Compound, Symmetry, Case, Method, Result
SbPF6, Pm, -, r2SCAN+rVV10 shifted to the HSE06 gap, long-wavelength limit of the optical refractive index n∞ 1.56; electronic dielectric constant 2.42; n(589 nm) 1.57; double refraction at long wavelengths 0.033; birefringence (λ = 589 nm) 0.038; νd 42
CsNaNbOF5, Pbcn, -, HSE06, calculated VBM–CBM gap 6.44 eV
Na3Yb2(BO3)3, Amm2, -, r2SCAN, conduction-band density-of-states effective mass 19 m0; effective density of states at the conduction band edge at room temperature 2.1e+21 per cm³; E(next same-spin CB) − E(lowest CB) 0.03 eV; effective mass of a hole (m*h) 3.4 m0; valence band DOS mass 3.6 m0; hole effective density of states (Nv) at room temperature 1.7e+20 per cm³
MoNiB2, Pnma, -, r2SCAN, stiffness coefficient c44 172 GPa; stiffness coefficient c55 151 GPa; stiffness coefficient c66 235 GPa
Sr3CaV4O12, Cm, -, r2SCAN+U shifted to the HSE06 gap, calculated E_onset − Eg 0.21 eV; optical absorption edge at 10 μm⁻¹ (direct transitions only) 2.22 eV; 589 nm absorption coefficient due to k-conserving transitions 0.29 per μm; η_max of an ideal 0.5 μm thick solar cell (direct transitions only) 18.0 %
K2WBr4F2, C2/m, -, r2SCAN+U+rVV10, largest magnetic moment from the spin density integrated over an atomic sphere 0.86 Bohr magnetons
Mo2C, P-3m1, -, r2SCAN, imaginary dielectric function ε2 (interband only) at 3 eV 21; imaginary dielectric function ε2 (interband only) at 5 eV 10
BaPtInSn2, Imm2, 119Sn Mössbauer spectrum, r2SCAN, average isomer shift relative to CaSnO3 or SnO2 2.13 mm/s
La2Rh2Ge3, Cmcm, -, r2SCAN, mean atomic volume 20.6 Å³/atom
FrKNaBi, P-3m1, -, r2SCAN+rVV10 shifted to the HSE06 gap, calculated E_onset − Eg 0.22 eV; optical absorption edge at 10 μm⁻¹ (direct transitions only) 1.67 eV; 589 nm absorption coefficient due to k-conserving transitions 23 per μm; η_max of an ideal 0.5 μm thick solar cell (direct transitions only) 6.2 %
Sr7Bi3N2, Cmmm, -, r2SCAN+rVV10, "abs. cross section per particle volume (small sphere in water, 400–700 nm) 7.6 μm²/μm³; abs. cross section per particle volume (small sphere in water, 700–1350 nm) 5.3 μm²/μm³"
Tl3La3NpS8, R-3m, -, r2SCAN+rVV10, "in-plane (ab) hole effective mass 1.1 m0; m*h,∥c 0.59 m0"